Calculations on the cubic AlAs(110)/tetragonal HgCdTe$_2$(100) [zincblende (110)] interface with r2SCAN+rVV10 yield a separation work of 0.54 J/m2, a shortest interfacial contact distance of 2.47 Å and an interface dipole of 0.20 eV.
With r2SCAN+rVV10, we obtain for the rhombohedral PtTe(0001)/rhombohedral Ga$_2$O$_3$(0001) interface (remark: this method failed a lab check: work of separation) a separation work of 0.51 J/m2.
With r2SCAN+rVV10, we obtain for AgMg(110) on Ta2C(01−11) (anti-CdI2 structure) an ideal work of separation (W$_{sep}$) of 2.33 J/m2, a W$_{adh}$ (upper limit 2 × metal surface energy) of 2.18 J/m2, a wetting angle θ of 0 deg and an interfacial distance of 2.26 Å.
Calculations on the orthorhombic Sr$_2$Sn(101)/tetragonal BaS$_3$(100) interface with r2SCAN+rVV10 yield a separation work of 2.19 J/m2, a shortest interfacial contact distance of 2.51 Å and an interface dipole of -0.52 eV.
With r2SCAN+rVV10, we obtain for Na(110) bonded to molybdenum disilicide-structured WSi$_2$(001) an ideal work of separation (W$_{sep}$) of 1.55 J/m2, a W$_{adh}$ (upper limit 2 × metal surface energy) of 0.53 J/m2, a wetting angle θ of 0 deg and an interfacial distance of 2.08 Å.
Calculations on the hexagonal MoP(10$\bar{1}$1)/tetragonal Cu$_2$HgSiTe$_4$(110) interface with r2SCAN+rVV10 (remark: this method failed a lab check: work of separation) yield a separation work of 1.72 J/m2.
Calculations on CuZn(110) bonded to FeSi-structured CoSi(110) with r2SCAN+rVV10 yield an ideal work of separation (W$_{sep}$) of 2.62 J/m2, a W$_{adh}$ (upper limit 2 × metal surface energy) of 2.62 J/m2, a wetting angle θ of 51 deg and an interfacial distance of 1.53 Å.
With r2SCAN+rVV10, we obtain for Rh(001) bonded to BN(110) (zinc blende type) (remark: this method failed its lab check) an ideal work of separation (W$_{sep}$) of 2.53 J/m2, a W$_{adh}$ (upper limit 2 × metal surface energy) of 2.53 J/m2 and a wetting angle θ of 100 deg.
Calculations on the trigonal CaCd$_2$As$_2$(0001)/tetragonal CuAlS$_2$(110) interface with r2SCAN+rVV10 yield a separation work of 0.67 J/m2, a shortest interfacial contact distance of 2.47 Å and an interface dipole of -0.99 eV.
With r2SCAN+rVV10, we obtain for the orthorhombic SrCaSn(100)/rhombohedral AlF$_3$(01$\bar{1}$2) interface a separation work of 0.60 J/m2, a shortest interfacial contact distance of 2.29 Å and an interface dipole of -1.36 eV.
With r2SCAN+rVV10, we obtain for CuPd(110) bonded to rhenium diboride-structured ReB$_2$(11$\bar{2}$0) an ideal work of separation (W$_{sep}$) of 4.48 J/m2, a W$_{adh}$ (upper limit 2 × metal surface energy) of 3.90 J/m2, a wetting angle θ of 0 deg and an interfacial distance of 1.82 Å.
Calculations on Cmcm NiB(010) on P42/mnm GeO2(100) with r2SCAN+rVV10 (remark: this method failed a lab check: work of separation) yield a separation work of 0.69 J/m2.
Calculations on the orthorhombic SrCO$_3$(101)/cubic ZrO$_2$(110) interface with r2SCAN+rVV10 yield a separation work of 1.11 J/m2, a shortest interfacial contact distance of 2.23 Å and an interface dipole of -0.94 eV.
Calculations on the tetragonal Zr$_2$Ni(110)/hexagonal BN(0001) interface with r2SCAN+rVV10 (remark: this method failed a lab check: work of separation) yield a separation work of 0.69 J/m2.
With r2SCAN+rVV10, we obtain for Pt$_3$Sn(111) bonded to rutile-structured MgF$_2$(110) (remark: this method failed a lab check: a work of adhesion's change between two substrates) an ideal work of separation (W$_{sep}$) of 0.48 J/m2, a W$_{adh}$ (upper limit 2 × metal surface energy) of 0.48 J/m2 and a wetting angle θ of 136 deg.
With r2SCAN+rVV10, we obtain for the tetragonal Hf$_5$Te$_4$(110)/layered LiNbO$_2$(0001) interface (remark: this method failed a lab check: work of separation) a separation work of 0.54 J/m2.
With r2SCAN+rVV10, we obtain for the orthorhombic Ag$_3$Sn(100)/cubic InSb(110) interface (remark: this method failed a lab check: work of separation) a separation work of 0.83 J/m2.
Calculations on the orthorhombic Ba$_2$ZnBi$_2$(010)/trigonal SrMg$_2$N$_2$(10$\bar{1}$1) interface with r2SCAN+rVV10 yield a separation work of 0.48 J/m2, a shortest interfacial contact distance of 3.14 Å and an interface dipole of 0.09 eV.
Calculations on the cubic InP(110)/monoclinic Al$_2$O$_3$(100) interface with r2SCAN+rVV10 yield a separation work of 0.34 J/m2, a shortest interfacial contact distance of 2.74 Å and an interface dipole of -0.04 eV.
Calculations on the tetragonal TiSb$_2$(101)/tetragonal HgCdTe$_2$(100) [zincblende (110)] interface with r2SCAN+rVV10 (remark: this method failed a lab check: work of separation) yield a separation work of 0.78 J/m2.
Calculations on the orthorhombic V$_3$B$_4$(110)/rhombohedral BaNiF$_6$(11$\bar{2}$0) interface with r2SCAN+rVV10 (remark: this method failed a lab check: work of separation) yield a separation work of 2.52 J/m2.
With r2SCAN+rVV10, we obtain for the hexagonal Hf$_3$Al$_3$C$_5$(0001)/monoclinic Ta$_2$O$_5$(100) interface (remark: this method failed a lab check: work of separation) a separation work of 2.21 J/m2.
With r2SCAN+rVV10, we obtain for Fm-3m K2SiF6(111) on P63/mmc WSe2(0001) a separation work of 0.23 J/m2, a shortest interfacial contact distance of 3.30 Å and an interface dipole of -0.21 eV.
Calculations on I4/mcm CoSn2(110) on Cmcm HfGe2(010) with r2SCAN+rVV10 yield a separation work of 2.16 J/m2, a shortest interfacial contact distance of 2.49 Å and a ΔΦ (film relative to the substrate) of 0.64 eV.
Calculations on P63/mmc Zr(10-11) on Pnma Ni2Ge(001) with r2SCAN+rVV10 yield a separation work of 4.54 J/m2, a shortest interfacial contact distance of 2.43 Å and a ΔΦ (film relative to the substrate) of -0.83 eV.
With r2SCAN+rVV10, we obtain for the tetragonal Sn(100)/cubic AcH$_2$(110) interface a separation work of 1.21 J/m2, a shortest interfacial contact distance of 3.20 Å and a ΔΦ (film relative to the substrate) of 2.28 eV.
With r2SCAN+rVV10, we obtain for the tetragonal TiAl$_3$(112)/monoclinic Ta$_2$O$_5$(100) interface (remark: this method failed a lab check: work of separation) a separation work of 1.63 J/m2.
Calculations on the CuAu-I-type MnPt(101)/monoclinic MoO$_2$(010) interface with r2SCAN+rVV10 yield a separation work of 1.54 J/m2, a shortest interfacial contact distance of 1.94 Å and a ΔΦ (film relative to the substrate) of -1.17 eV.
With r2SCAN+rVV10, we obtain for AgMg(110) on YB-ended YB2(11−21) (aluminium diboride structure) an ideal work of separation (W$_{sep}$) of 2.12 J/m2, a W$_{adh}$ (upper limit 2 × metal surface energy) of 2.12 J/m2, a wetting angle θ of 19 deg and an interfacial distance of 1.67 Å.
Calculations on Pd(111) bonded to Mo-terminated CuAl2-structured Mo$_2$B(001) with r2SCAN+rVV10 yield an ideal work of separation (W$_{sep}$) of 5.27 J/m2, a W$_{adh}$ (upper limit 2 × metal surface energy) of 3.78 J/m2, a wetting angle θ of 0 deg and an interfacial distance of 2.18 Å.
Calculations on Fd-3m YRh2(111) on I4/mmm Pt2Si(101) with r2SCAN+rVV10 yield a separation work of 3.38 J/m2, a shortest interfacial contact distance of 2.52 Å and a ΔΦ (film relative to the substrate) of -1.38 eV.
Calculations on the chalcopyrite CuAlTe$_2$(110)/cubic CuI(110) interface with r2SCAN+rVV10 yield a separation work of 0.72 J/m2, a shortest interfacial contact distance of 2.50 Å and an interface dipole of 0.31 eV.